DFT results

Compound & Symmetry & Functional & Result \\
\hline
BaMg4Si2 & Cmmm & DFT (r2SCAN) & E$_{form}$ -0.27 eV per atom \\
CsMnZrS3 & Cmcm & r2SCAN+rVV10 & mean net atomic charge of Cs from Bader analysis 0.81 e; mean net atomic charge of Mn from Bader analysis 1.02 e; mean net atomic charge of Zr from Bader analysis 1.99 e; mean net atomic charge of S from Bader analysis -1.27 e \\
RbMoBr3Cl3 & Cm & r2SCAN+U+rVV10 & volume per atom 31.7 Å^3/atom \\
CsRbSiTeS$_2$ & C2/m, monoclinic & r2SCAN+rVV10 & Pugh ratio (K/G) 2.11; longitudinal sound velocity 2.72 km/s; transverse sound velocity 1.47 km/s; average elastic wave velocity v$_m$ 1.64 km/s; Θ$_D$ 150 K; κ$_{min}$ 0.30 W/(m·K) \\
CoNi$_7$ intermetallic & Fm$\bar{3}$m, cubic & DFT (r2SCAN) & reflectance (λ = 450 nm) 65 %; reflectance (λ = 550 nm) 66 %; reflectance (λ = 633 nm) 69 %; reflectance (λ = 650 nm) 69 % \\
YScAgIn intermetallic & F$\bar{4}$3m, cubic & DFT (r2SCAN) & E$_{form}$ -0.45 eV per atom \\
C$_{17}$H$_{20}$N$_2$ & P2$_1$, monoclinic & r2SCAN+rVV10 & m$_h$* (2° from a*) 11 m0; hole effective mass along [010] 17 m0 \\
cadmium beryllium telluride CdBeTe$_2$ & I$\bar{4}$2d, tetragonal & r2SCAN+rVV10 shifted to the HSE06 gap & calculated optical absorption onset relative to E$_g$ 0.07 eV; absorption threshold for vertical transitions at α = 10 μm⁻¹ 3.46 eV; 589 nm absorption coefficient due to k-conserving transitions 0.00 per μm; limiting efficiency of a 0.5-micrometre-thick solar cell based on the direct absorption spectrum 6.9 % \\
SrAuAl & P63/mmc & DFT (r2SCAN) & minimum gold–aluminum bond distance d$_{min}$ 2.58 Å; minimum strontium–gold bond distance d$_{min}$ 3.43 Å \\
Sc$_8$CP$_3$Se$_4$ & R$\bar{3}$m, rhombohedral & DFT (r2SCAN) & scandium 3d density of states at the Fermi energy per eV per scandium atom 0.61; carbon 2p density of states at the Fermi energy per eV per carbon atom 0.055; phosphorus 3p density of states at the Fermi energy per eV per phosphorus atom 0.064; selenium 4p density of states at the Fermi energy per eV per selenium atom 0.071 \\
C$_{13}$H$_{10}$Br$_2$FNO & P$\bar{1}$, triclinic & r2SCAN+rVV10 & m$_e$* (DOS) 2.9 m0; effective density of states in the conduction band at 300 K 1.2e+20 cm⁻³; energy separation between the two lowest conduction bands 0.07 eV; valence-band hole effective mass 16 m0; hole DOS effective mass 11 m0; effective density of states for holes at T = 300 K 9.5e+20 cm⁻³ \\
Ti$_2$CrAg intermetallic & P4/mmm, tetragonal & DFT (r2SCAN) & mean net atomic charge of Ti from Bader analysis 0.97 e; mean net atomic charge of Cr from Bader analysis -0.98 e; mean net atomic charge of Ag from Bader analysis -0.95 e \\
Rh$_2$HfIn intermetallic & P4/mmm, tetragonal & DFT (r2SCAN) & mean imaginary dielectric constant ε₂ due to interband transitions at wavelengths of 800 to 2500 nm 18 \\
erbium sulfide ErS$_2$ & P4/nmm, tetragonal & DFT (r2SCAN) & DOS at E$_F$ 0.12 per eV per atom \\
La$_6$Ge$_3$TeS$_2$ & C2/m, monoclinic & r2SCAN+rVV10 & S 3p-band center vs. E$_F$ (occupied states) -3.59 eV \\
Ag5Ga & C2/m & DFT (r2SCAN) & elastic constant C$_{46}$ -15.0 GPa \\
NaNO & P2$_1$/c, monoclinic & DFT (r2SCAN) & elastic constant C$_{11}$ 106 GPa; elastic constant C$_{12}$ 38.3 GPa; elastic constant C$_{13}$ 24.3 GPa; elastic constant C$_{22}$ 78.4 GPa; elastic constant C$_{23}$ 28.2 GPa; elastic constant C$_{33}$ 58.0 GPa \\
rubidium copper magnesium chloride Rb$_3$CuMg$_2$Cl$_9$ & C2/m, monoclinic & r2SCAN+rVV10 & electron effective mass m$_e$* along the b direction 2.2 m0; electron effective mass perpendicular to the bc plane 5.8 m0; electron mass parallel to the c-axis 34 m0 \\
Sr$_2$AuGa$_7$ intermetallic & P$\bar{4}$m2, tetragonal & DFT (r2SCAN) & volume-specific absorption cross-section σ$_{abs}$/V of a small sphere in H₂O (400–700 nm) 13 μm²/μm³; volume-specific absorption cross-section σ$_{abs}$/V of a small sphere in H₂O (700–1350 nm) 5.9 μm²/μm³ \\
silver germanide Ag$_8$Ge & I4/mmm, tetragonal & DFT (r2SCAN) & resistivity–mean free path product along the worst axis 15.2 ×10⁻¹⁶ Ω m² \\
yttrium ruthenium gallium carbide YRu$_2$Ga$_2$C & P4/mmm, tetragonal & DFT (r2SCAN) & ε$_2$^inter(3 eV) 11; ε$_2$^inter(5 eV) 10 \\
thallium cobalt protactinium oxide Tl$_3$Co$_2$PaO$_6$ & C2/m, monoclinic & r2SCAN+U & maximum local spin magnetic moment μ$_{spin}$ within a sphere 2.63 Bohr magnetons \\
nickel gallium bismuth arsenide Ni$_7$GaBi$_2$As$_2$ & I4/mmm, tetragonal & DFT (r2SCAN) & arsenic 4p density of states at the Fermi energy per eV per arsenic atom 0.31 \\
Fr2TlCuBr6 & Fm-3m & r2SCAN+rVV10 & ε$_2$^inter(3 eV) 0.85; ε$_2$^inter(5 eV) 2.0 \\
YMg$_3$Au$_4$ intermetallic & P4/mmm, tetragonal & DFT (r2SCAN) & mean net atomic charge of Y from Bader analysis 1.78 e; mean net atomic charge of Mg from Bader analysis 1.60 e; mean net atomic charge of Au from Bader analysis -1.64 e \\
KPbMnCl6 & C2/c & r2SCAN+U+rVV10 & m$_e$* (DOS) 3.7 m0; effective density of states in the conduction band at 300 K 1.8e+20 cm⁻³; energy separation to the next conduction band of the same spin 0.00 eV; E$_{CBM}$(opposite spin) − E$_{CBM}$ 2.65 eV; valence-band hole effective mass 4.2 m0; hole DOS effective mass 2.3 m0 \\
lanthanum bismuth indium telluride LaBiIn$_2$Te$_4$ & P2/m, monoclinic & r2SCAN+rVV10 & density of states at the Fermi energy including spin-orbit interaction 0.11 per eV per atom \\
BaPd2Bi2 & I4/mmm & r2SCAN+rVV10 & absolute value of the nuclear quadrupole coupling constant of palladium 14.0 MHz; highest nuclear quadrupole resonance frequency of palladium 4.19 MHz; electric field gradient V$_{zz}$ at Bi 44.3 ×10²¹ V/m²; EFG asymmetry parameter η at the Bi site 0.00; absolute value of the nuclear quadrupole coupling constant of bismuth 452 MHz; highest nuclear quadrupole resonance frequency of bismuth 75.3 MHz \\
NbWMo intermetallic & I4mm, tetragonal & DFT (r2SCAN) & bare Drude plasma energy 7.02 eV; minimum Drude plasma frequency over polarization directions 6.47 eV; ħω of the lowest plasmon 14.78 eV; localised surface plasmon Q factor (−ε$_1$/ε$_2$) for 633 nm light 0.07; solar absorptivity of the opaque material 35 %; visible light transmittance of a 10 nm film 18 % \\
Rb4OF2 & Pbam & r2SCAN+SOC & spin-orbit-induced spin splitting in the valence band 0.00 meV; valence-band spin-splitting coefficient α 0.00 eV Å; spin splitting of the conduction band 0.00 meV; spin-splitting coefficient α for conduction electrons 0.00 eV Å \\
Zr$_6$CoPd$_2$ intermetallic & P$\bar{6}$2m, hexagonal & DFT (r2SCAN) & resistivity–mean free path product along the worst axis 31.1 ×10⁻¹⁶ Ω m² \\
potassium manganese vanadium chloride KMnVCl$_6$ & P312, trigonal & r2SCAN+U+rVV10 & ab-plane hole mass 4.6 m0; m$_h$* (∥ c) 6.1 m0 \\